DFT results

With r2SCAN meta-GGA, we obtain for CaNiIn4 (Cmcm) an E_f of -0.4 eV per atom.
Calculations on Ba₇SnNb₄V₄O₂₄ (No. 5) with HSE06 hybrid DFT yield an E_f of -2.9 eV per atom.